Within LDA, Ta2TiGe3C6 (P3m1) is found to have a mean density of states in a window of roughly ±0.4 eV centred on E_F of 0.309 states/eV per atom.
C6H3F3 (C2/c, no. 15) (at 3 gigapascals) was studied in LDA, where its calculated electronic band gap equals 4.23 eV.